Calculated properties

According to r²SCAN molecular dynamics, the recoil ejection of SiH from the surface of Si(100)-(2×1), with one NH2 and one H on each dimer, and every NH2 on the same side of the row (kick along the outward normal to the group SiH as a whole, which has 3 Si-Si bonds to the surface and whose Si lies 2.28 Å below the highest atom, 1.18 nm² cell at 0 K, one trajectory after a recoil of 9.659 eV) has a force pulling the SiH back (at 80.19 fs) of 0.55 eV/Å, a force pulling the SiH back (at 102.65 fs) of 0.57 eV/Å and a force pulling the SiH back (at 131.22 fs) of 0.19 eV/Å.